Calculated properties

With DFT (LDA), we obtain for As_Te in zinc-blende ZnTe (substitution level 1/16) (remark: doubtful: it includes the strain energy of another functional's geometry) a substitution energy of 1.05 eV.
With vdW-DF2, we obtain for In substituting for Si (site 2 of 2) in SnSi2Ge3 in P3m1 (1 in 8) (remark: doubtful: it includes the strain energy of another functional's geometry) a substitution energy of 0.26 eV.